DFT results

r2SCAN+U gives GdNi7O12 in Im-3, #204 a real part of the relative permittivity at 633 nm of 1.4 and an imaginary part of the dielectric function at 633 nm of 6.3. DFT (r2SCAN) gives Th2PbC in R-3m, #166 a real part of the relative permittivity at 633 nm of 2.1 and an imaginary part of the dielectric function at 633 nm of 19. DFT (r2SCAN) predicts that Sr2NiPt3Ga4 in P-4m2, #115 has a real part of the relative permittivity at 633 nm of -11 and an imaginary part of the dielectric function at 633 nm of 16. DFT (r2SCAN) gives Mg5Ni2Ga12 in Cmmm, #65 a real part of the relative permittivity at 633 nm of -16 and an imaginary part of the dielectric function at 633 nm of 41. DFT (r2SCAN) predicts that MnB4 in Pnnm has a real part of the relative permittivity at 633 nm of 16 and an imaginary part of the dielectric function at 633 nm of 13. DFT (r2SCAN) gives NpSi2 in I4_1/amd, #141 a real part of the relative permittivity at 633 nm of -2.4 and an imaginary part of the dielectric function at 633 nm of 21. r2SCAN+rVV10 predicts that ZnC in P6_3/mmc, #194 has a real part of the relative permittivity at 633 nm of -1.7 and an imaginary part of the dielectric function at 633 nm of 6.4. DFT (r2SCAN) predicts that Ca2AgIn3 in Pmm2 has a real part of the relative permittivity at 633 nm of -10 and an imaginary part of the dielectric function at 633 nm of 21. DFT (r2SCAN) predicts that Nb2Si in Pnma has a real part of the relative permittivity at 633 nm of 3.4 and an imaginary part of the dielectric function at 633 nm of 27. DFT (r2SCAN) predicts that EuYTl2 in P4/mmm, #123 has a real part of the relative permittivity at 633 nm of -5.9 and an imaginary part of the dielectric function at 633 nm of 24. DFT (r2SCAN) gives Zr6NiBi2 in P-62m a real part of the relative permittivity at 633 nm of 3.9 and an imaginary part of the dielectric function at 633 nm of 20. DFT (r2SCAN) predicts that Ca8PtAu2 in C2/m, #12 has a real part of the relative permittivity at 633 nm of -8.8 and an imaginary part of the dielectric function at 633 nm of 8.9. DFT (r2SCAN) gives Mg2PdAu4Zn in P4/mmm a real part of the relative permittivity at 633 nm of -11 and an imaginary part of the dielectric function at 633 nm of 11. DFT (r2SCAN) predicts that Zr2Pd3Au2 in C2/m, #12 has a real part of the relative permittivity at 633 nm of 8.0 and an imaginary part of the dielectric function at 633 nm of 22. DFT (r2SCAN) predicts that LaYC4 in C2/m, #12 has a real part of the relative permittivity at 633 nm of -6.2 and an imaginary part of the dielectric function at 633 nm of 1.1. DFT (r2SCAN) gives Rh5Pt3 in P4/mmm, #123 a real part of the relative permittivity at 633 nm of -30 and an imaginary part of the dielectric function at 633 nm of 30. DFT (r2SCAN) predicts that Nb2Cr3Si in R-3m, #166 has a real part of the relative permittivity at 633 nm of 1.0 and an imaginary part of the dielectric function at 633 nm of 31. DFT (r2SCAN) gives FePdPt2 in R3m, #160 a real part of the relative permittivity at 633 nm of -11 and an imaginary part of the dielectric function at 633 nm of 22. DFT (r2SCAN) gives Th3Co3Sb4 in I-43d, #220 a real part of the relative permittivity at 633 nm of 9.9 and an imaginary part of the dielectric function at 633 nm of 17. DFT (r2SCAN) gives SrZn4Ga3 in P4/mmm, #123 a real part of the relative permittivity at 633 nm of -0.29 and an imaginary part of the dielectric function at 633 nm of 15. DFT (r2SCAN) gives TmRh3B2 in P6/mmm, #191 a real part of the relative permittivity at 633 nm of -1.7 and an imaginary part of the dielectric function at 633 nm of 16. DFT (r2SCAN) gives ScPt5Ge in P4/mmm a real part of the relative permittivity at 633 nm of 16 and an imaginary part of the dielectric function at 633 nm of 40. DFT (r2SCAN) predicts that W3Fe in Cmmm has a real part of the relative permittivity at 633 nm of 1.3 and an imaginary part of the dielectric function at 633 nm of 27. DFT (r2SCAN) gives ScTiCu4ZnAl in P4/mmm, #123 a real part of the relative permittivity at 633 nm of -1.6 and an imaginary part of the dielectric function at 633 nm of 12.